CdMgS2 (P3m1) | DFT-PBEsol | ΔH<sub>f</sub> -1.0 eV per atom
NiPd<sub>2</sub>RuSi<sub>4</sub> (Pm) | DFT-PBEsol | ΔH<sub>f</sub> -0.6 eV per atom
IrRu<sub>2</sub>TiO<sub>8</sub> (P2/m) | r2SCAN+rVV10 (remark: doubtful: it includes the strain energy of another functional's geometry) | ΔH<sub>f</sub> -1.7 eV per atom
B<sub>2</sub>NP (Cmm2) | DFT-r2SCAN (remark: doubtful: it includes the strain energy of another functional's geometry) | ΔH<sub>f</sub> -0.3 eV per atom
ordered NiGe<sub>0.25</sub>Si<sub>0.75</sub> (Pm) | RPBE | ΔH<sub>f</sub> -0.4 eV per atom
LuTaO4 (P1) | DFT-r2SCAN (remark: doubtful: it includes the strain energy of another functional's geometry) | ΔH<sub>f</sub> -3.4 eV per atom
Ni<sub>6</sub>Nb<sub>7</sub> mu phase | SevenNet-0 (machine-learned potential) | ΔH<sub>f</sub> -0.2 eV per atom
ReWS<sub>6</sub> (P4/mmm) | DFT-PBE (remark: doubtful: it includes the strain energy of another functional's geometry) | ΔH<sub>f</sub> 0.1 eV per atom
SnHfPb<sub>2</sub>O<sub>6</sub> (P4/mmm) | DFT-PBEsol | ΔH<sub>f</sub> -2.1 eV per atom
Zr<sub>2</sub>HfSiN<sub>4</sub> (Pmm2) | MS2 (remark: doubtful: it includes the strain energy of another functional's geometry) | ΔH<sub>f</sub> -1.3 eV per atom
HfAl<sub>2</sub>CaO<sub>6</sub> (P4/mmm) | DFT-PBEsol (remark: doubtful: it includes the strain energy of another functional's geometry) | ΔH<sub>f</sub> -3.0 eV per atom
ZnCaO<sub>2</sub> (P3m1) | DFT-PBE | ΔH<sub>f</sub> -2.1 eV per atom
GaAl<sub>5</sub>N<sub>6</sub> (P4/mmm) | BLYP (remark: doubtful: it includes the strain energy of another functional's geometry) | ΔH<sub>f</sub> -1.1 eV per atom
V<sub>2</sub>In<sub>3</sub>As<sub>3</sub> (R32) | DFT (LDA) (remark: doubtful: it includes the strain energy of another functional's geometry) | ΔH<sub>f</sub> 0.2 eV per atom
ordered PbGe<sub>0.5</sub>Sn<sub>0.5</sub> (R3m) | PET-MAD-S 1.6 (machine-learned potential) | ΔH<sub>f</sub> 0.2 eV per atom
pyrite-type iron ditelluride (Pa-3) | DFT (LDA) | ΔH<sub>f</sub> -0.1 eV per atom [expt.: FeTe2 (ε, Pnnm): formation enthalpy = -17.3 kcal/mol, or -0.25 eV/atom (298 K)]
ReSSe (P6<sub>3</sub>mc) | optB88-vdW | ΔH<sub>f</sub> -0.3 eV per atom
GeBi<sub>2</sub>Te<sub>4</sub> (R-3m) | PET-MAD-S 1.6 (machine-learned potential) (remark: doubtful: it includes the strain energy of another functional's geometry) | ΔH<sub>f</sub> 0.0 eV per atom [expt.: formation enthalpy = -149.8 kJ/mol (298 K, EMF)]
BaSrNb2O6 (P4/mmm) | DFT-PBE | ΔH<sub>f</sub> -2.9 eV per atom
Ge<sub>2</sub>N<sub>2</sub>O (Cmc2<sub>1</sub>) | PW91 (remark: doubtful: it includes the strain energy of another functional's geometry) | ΔH<sub>f</sub> -0.6 eV per atom
SnSi3C2Ge2 (Cmm2) | DFT-PBE | ΔH<sub>f</sub> 0.4 eV per atom
CSiO<sub>4</sub> (P-3m1) | DFT-PBEsol | ΔH<sub>f</sub> -1.5 eV per atom
Ni<sub>2</sub>PdIr<sub>3</sub>Fe<sub>2</sub> (Pmm2) | PET-OMat-S (machine-learned potential) (remark: not the ground state) | ΔH<sub>f</sub> 0.0 eV per atom
WMg<sub>6</sub>SO<sub>12</sub> (R-3) | DFT-PBE (remark: doubtful: it includes the strain energy of another functional's geometry) | ΔH<sub>f</sub> -2.2 eV per atom